Relaxed structures from a DFT study of these cases:
- an O vacancy with added NH near the interface of SiO2 on Si0.5Ge0.5(001) strained to Si
- an O vacancy near the interface of SiO2 on Si0.5Ge0.5(001) strained to Si

They can include metastable forms and reference structures, such as a clean host or a free molecule. Learned potentials proposed many of the starting structures, and made any amorphous part.

A periodic cell (Ge44H7NO68Si89, charge -1, net moment 1 μB), relaxed in HSE06:
209
Lattice="10.8886 0 0 0 10.8886 0 0.5626 0.159 30.5215" pbc="T T T"
O 2.869 8.147 0.15
O 8.376 2.664 0.27
Si 4.396 4.152 0.639
Si 1.697 7.074 0.599
Si 3.94 9.308 0.638
Si 1.322 1.222 0.712
Si 7.281 1.538 0.773
Si 7.51 7.344 0.776
Si 9.147 9.101 0.751
Si 9.444 3.776 0.855
Si 2.804 5.394 1.884
Si 8.311 5.489 2.009
Ge 0.139 8.222 1.972
Ge 5.625 8.22 1.954
Si 2.806 10.859 2.011
Ge 5.713 2.793 2.053
Si 8.277 10.813 2.12
Ge 0.112 2.623 2.179
Ge 4.206 6.761 3.319
Ge 4.211 1.379 3.363
Si 1.536 4.077 3.403
Ge 9.711 6.786 3.438
Si 1.489 9.543 3.44
Si 7.016 4.154 3.477
Si 6.881 9.548 3.491
Ge 9.619 1.258 3.561
Si 2.875 8.171 4.749
Si 2.887 2.758 4.795
Ge 5.556 5.428 4.839
Si 8.304 8.188 4.801
Si 8.318 2.76 4.852
Ge 0.171 5.388 4.858
Ge 0.143 10.802 4.934
Ge 5.529 10.893 4.875
Ge 1.546 1.378 6.231
Ge 6.962 1.393 6.248
Si 4.192 4.078 6.241
Ge 1.567 6.813 6.218
Ge 6.971 6.82 6.23
Si 4.15 9.506 6.223
Si 9.656 4.059 6.259
Si 9.608 9.479 6.277
Si 2.869 5.419 7.639
Si 8.296 5.399 7.623
Ge 0.146 8.165 7.647
Ge 5.569 8.209 7.638
Si 2.833 10.843 7.632
Si 8.289 10.864 7.641
Ge 0.153 2.74 7.669
Ge 5.585 2.77 7.661
Ge 4.172 1.355 9.011
Si 1.541 4.09 9.047
Ge 9.647 6.756 9.032
Si 6.947 9.55 9.045
Ge 9.633 1.34 9.07
Si 6.981 4.093 9.069
Ge 4.194 6.804 9.065
Si 1.508 9.52 9.059
Si 2.876 2.752 10.428
Si 8.296 8.168 10.38
Ge 5.545 10.886 10.437
Si 8.312 2.755 10.472
Ge 5.59 5.416 10.478
Ge 11.04 5.391 10.463
Si 2.844 8.195 10.468
Ge 11.021 10.837 10.488
Ge 1.559 1.375 11.844
Si 9.592 9.457 11.816
Ge 6.905 1.403 11.854
Si 4.187 4.076 11.863
Si 9.674 4.066 11.884
Ge 1.532 6.777 11.891
Ge 6.996 6.829 11.855
Si 4.167 9.566 11.85
Si 8.19 10.779 13.137
Ge 5.569 8.236 13.207
Ge 11.086 2.741 13.28
Ge 5.551 2.795 13.334
Si 2.888 5.388 13.3
Si 8.34 5.431 13.25
Ge 10.947 8.125 13.258
Si 2.87 10.902 13.294
Ge 9.585 1.232 14.438
Ge 4.255 6.847 14.643
Si 1.472 9.495 14.56
Si 1.593 4.041 14.739
Si 7.002 4.177 14.678
Si 6.911 9.537 14.672
Ge 4.188 1.394 14.791
Ge 9.608 6.75 14.785
Si 8.319 2.65 15.817
Si 10.903 10.756 15.844
Si 2.795 8.197 15.953
Ge 11.151 5.426 16.114
Ge 5.796 5.672 16.113
Si 8.244 8.231 16.094
Ge 5.631 10.905 16.166
Si 3.115 2.967 16.256
O 0.901 1.052 16.519
Si 3.979 9.618 17.334
Si 7.337 1.227 17.371
Si 4.211 4.643 17.429
Si 1.867 6.63 17.407
Si 9.42 9.775 17.355
O 2.518 2.396 17.724
O 8.427 0.101 17.84
Si 0.943 2.002 17.817
Ge 6.899 7.17 17.763
Si 10.6 3.943 17.878
N 3.066 5.677 17.973
H 3.063 10.583 18.002
H 9.185 3.624 18.137
O 5.1 3.966 18.631
O 1.028 7.372 18.61
O 6.9 2.041 18.71
O 9.904 9.05 18.744
Si 5.302 8.545 18.883
O 0.469 1.09 19.081
H 11.162 4.548 19.115
Si 6.384 3.415 19.387
Si 10.603 7.748 19.42
O 7.598 4.496 19.48
O 9.563 6.494 19.464
Si 8.001 6.066 19.66
O 5.92 9.837 19.724
O 4.759 7.543 20.073
Si 11.007 1.187 20.648
O 5.917 3.078 20.888
O 11.048 8.156 20.927
O 9.409 1.139 20.986
O 0.727 2.572 21.182
Si 5.669 10.397 21.22
O 4.689 0.784 21.313
O 7.747 6.37 21.258
O 0.769 10.76 21.338
O 3.315 2.977 21.515
Si 4.769 2.342 21.733
Si 4.58 7.683 21.669
O 7.09 10.866 21.805
O 1.625 4.949 21.926
Si 10.968 9.419 21.921
O 3.06 7.277 22.048
Si 8.635 0.244 22.101
Si 1.835 3.332 22.062
O 4.964 9.209 22.079
O 9.397 9.712 22.199
O 5.538 6.695 22.511
Si 7.036 6.135 22.69
Si 2.359 6.06 22.839
O 7.012 4.577 23.158
O 5.25 2.536 23.273
O 0.813 9.107 23.316
O 8.733 0.987 23.528
O 1.587 2.801 23.567
O 3.506 5.239 23.632
O 7.738 6.973 23.891
O 1.363 6.645 23.965
Si 6.234 3.512 24.105
H 2.03 3.227 24.304
Si 0.694 8.014 24.485
O 10.055 7.705 24.815
Si 8.115 1.221 24.987
O 7.236 2.577 24.959
O 5.364 4.354 25.183
Si 3.951 5.117 25.163
Si 8.6 7.216 25.23
O 7.221 10.816 25.432
O 2.774 4.216 25.833
O 4.078 6.57 25.841
O 1.395 8.573 25.812
O 9.357 1.447 25.998
O 8.713 5.815 26.053
O 7.985 8.382 26.183
O 5.47 8.831 26.211
Si 6.908 9.567 26.422
H 2.827 10.588 26.357
O 0.794 2.679 26.668
Si 4.583 7.663 26.919
Si 2.168 9.418 26.946
Si 10.187 2.226 27.133
Si 2.064 3.563 27.123
O 9.394 3.603 27.489
Si 8.995 5.178 27.511
O 3.297 8.406 27.565
O 3.155 2.624 27.848
O 5.327 4.16 27.936
O 6.923 10.186 27.927
O 5.458 6.839 28.017
O 1.644 4.76 28.109
O 1.117 9.933 28.067
O 10.215 6.022 28.197
O 10.373 1.162 28.348
O 5.402 1.463 28.281
O 7.639 5.337 28.372
Si 4.598 2.837 28.536
Si 6.053 5.453 28.611
Si 6.176 0.235 29.011
Si 0.603 5.525 29.07
Si 11.038 10.752 29.07
O 9.929 9.742 29.693
O 1.427 6.711 29.794
O 5.119 10.215 29.837
H 7.773 7.269 29.868
O 7.264 0.915 29.984
O 4.43 3.155 30.114
O 10.914 4.476 30.139
H 2.486 2.269 30.244
O 5.761 5.397 30.21
O 0.962 0.336 30.376

A periodic cell (Ge44H7NO68Si89, charge -2), relaxed in HSE06:
209
Lattice="10.8886 0 0 0 10.8886 0 0.5626 0.159 30.5215" pbc="T T T"
O 2.862 8.143 0.142
O 8.369 2.658 0.264
Si 4.391 4.149 0.637
Si 1.69 7.069 0.598
Si 3.934 9.302 0.636
Si 1.317 1.219 0.712
Si 9.143 9.098 0.749
Si 7.274 1.533 0.771
Si 7.505 7.341 0.775
Si 9.437 3.771 0.853
Si 2.798 5.389 1.882
Si 8.306 5.484 2.009
Ge 0.134 8.217 1.972
Ge 5.619 8.214 1.953
Si 2.8 10.854 2.009
Ge 5.707 2.788 2.052
Si 8.271 10.809 2.118
Ge 0.104 2.617 2.178
Ge 4.2 6.756 3.321
Ge 4.204 1.374 3.365
Si 1.529 4.072 3.403
Ge 9.704 6.781 3.441
Si 1.483 9.539 3.441
Si 7.01 4.15 3.478
Si 6.874 9.544 3.492
Ge 9.611 1.252 3.563
Si 2.879 2.754 4.798
Ge 5.55 5.423 4.842
Si 2.868 8.167 4.752
Si 8.296 8.184 4.804
Si 8.31 2.755 4.855
Ge 0.164 5.383 4.862
Ge 0.136 10.798 4.937
Ge 5.523 10.889 4.878
Ge 1.537 1.375 6.237
Si 4.186 4.072 6.245
Ge 1.561 6.81 6.223
Ge 6.965 6.816 6.236
Si 4.144 9.502 6.227
Ge 6.956 1.389 6.256
Si 9.647 4.053 6.263
Si 9.602 9.474 6.282
Si 2.863 5.416 7.644
Si 8.289 5.393 7.63
Ge 5.562 8.205 7.646
Si 2.825 10.839 7.637
Si 8.284 10.859 7.65
Ge 0.144 2.736 7.677
Ge 5.577 2.766 7.67
Ge 11.026 8.158 7.655
Ge 4.162 1.351 9.019
Ge 9.64 6.748 9.042
Ge 9.626 1.337 9.082
Si 1.534 4.09 9.054
Si 6.973 4.09 9.08
Ge 4.188 6.798 9.075
Si 1.501 9.516 9.065
Si 6.943 9.542 9.055
Si 2.869 2.754 10.437
Si 8.291 8.16 10.395
Ge 5.54 10.883 10.442
Si 8.305 2.753 10.485
Ge 5.582 5.413 10.494
Ge 11.031 5.382 10.477
Si 2.834 8.19 10.476
Ge 11.018 10.833 10.499
Si 9.585 9.457 11.829
Ge 1.549 1.382 11.855
Ge 6.894 1.401 11.863
Si 4.18 4.069 11.881
Si 9.669 4.059 11.907
Ge 1.522 6.775 11.905
Ge 7 6.814 11.876
Si 4.161 9.56 11.855
Si 8.193 10.79 13.145
Ge 5.563 8.227 13.211
Ge 11.051 2.707 13.311
Ge 5.567 2.812 13.35
Si 2.868 5.375 13.317
Si 8.321 5.401 13.285
Ge 10.938 8.124 13.275
Si 2.87 10.909 13.293
Ge 9.496 1.269 14.498
Ge 4.256 6.832 14.647
Si 1.466 9.513 14.561
Si 7.072 4.076 14.74
Si 6.898 9.547 14.664
Ge 4.197 1.399 14.782
Si 1.56 4.029 14.759
Ge 9.6 6.74 14.802
Si 10.882 10.782 15.829
Si 2.812 8.222 15.939
Si 8.595 2.852 16.021
Ge 5.821 5.632 16.082
Si 8.239 8.247 16.084
Ge 11.148 5.436 16.153
Ge 5.67 10.952 16.168
Si 3.113 2.965 16.251
O 0.861 1.096 16.5
Si 7.411 1.317 17.302
Si 4.005 9.647 17.302
Si 9.413 9.796 17.35
Si 4.209 4.66 17.413
Si 1.881 6.666 17.39
O 2.537 2.36 17.712
Ge 6.89 7.164 17.735
O 8.424 0.121 17.83
Si 0.945 2.021 17.814
Si 10.709 4.011 18
N 3.103 5.736 17.951
H 3.077 10.589 17.986
O 5.066 3.97 18.635
O 1.04 7.409 18.601
O 6.883 2.048 18.678
H 9.421 3.799 18.658
O 9.884 9.054 18.744
Si 5.296 8.54 18.855
O 0.484 1.072 19.068
H 0.695 4.627 19.053
Si 6.365 3.41 19.357
O 9.57 6.486 19.447
Si 10.6 7.751 19.398
O 7.558 4.513 19.476
Si 7.998 6.073 19.63
O 5.923 9.818 19.722
O 4.744 7.545 20.055
Si 10.999 1.175 20.623
O 5.909 3.063 20.868
O 11.035 8.147 20.919
O 9.4 1.124 20.968
O 0.708 2.559 21.18
O 7.76 6.379 21.242
Si 5.663 10.383 21.206
O 4.679 0.768 21.311
O 0.757 10.754 21.335
O 3.303 2.96 21.505
Si 4.576 7.677 21.646
Si 4.763 2.331 21.71
O 7.079 10.86 21.808
O 1.62 4.939 21.917
Si 10.957 9.41 21.906
Si 1.823 3.319 22.045
O 3.057 7.27 22.042
Si 8.627 0.235 22.083
O 4.961 9.197 22.076
O 9.387 9.703 22.198
O 5.534 6.682 22.487
Si 7.036 6.133 22.66
Si 2.354 6.051 22.823
O 7.013 4.575 23.139
O 5.242 2.535 23.255
O 0.803 9.099 23.306
O 8.732 0.982 23.513
O 1.579 2.799 23.559
O 3.5 5.232 23.623
O 7.725 6.966 23.88
O 1.358 6.634 23.954
Si 6.231 3.51 24.079
H 2.038 3.229 24.282
Si 0.686 8.003 24.469
O 10.049 7.692 24.806
O 7.232 2.574 24.94
Si 8.112 1.221 24.967
Si 3.952 5.113 25.15
O 5.365 4.35 25.166
Si 8.589 7.209 25.214
O 7.219 10.818 25.426
O 2.778 4.217 25.832
O 4.082 6.567 25.829
O 1.385 8.559 25.801
O 9.353 1.45 25.983
O 8.703 5.813 26.047
O 7.979 8.379 26.17
O 5.465 8.832 26.206
H 2.815 10.577 26.341
Si 6.905 9.567 26.412
O 0.791 2.679 26.661
Si 4.58 7.659 26.909
Si 2.157 9.406 26.931
Si 10.183 2.223 27.119
Si 2.062 3.562 27.116
O 9.389 3.599 27.478
Si 8.989 5.175 27.503
O 3.289 8.398 27.552
O 3.151 2.621 27.843
O 5.324 4.154 27.928
O 6.92 10.183 27.919
O 5.453 6.835 28.008
O 1.638 4.756 28.105
O 1.108 9.923 28.054
O 10.21 6.017 28.188
O 10.368 1.155 28.331
O 5.396 1.456 28.275
O 7.634 5.332 28.365
Si 4.594 2.832 28.531
Si 6.048 5.449 28.605
Si 6.172 0.23 29.007
Si 0.596 5.52 29.066
Si 11.034 10.748 29.06
O 9.926 9.741 29.689
O 1.42 6.706 29.789
O 5.115 10.207 29.83
H 7.769 7.265 29.867
O 7.258 0.912 29.977
O 4.429 3.152 30.107
O 10.904 4.47 30.131
O 5.754 5.393 30.202
H 2.485 2.272 30.251
O 0.967 0.339 30.356
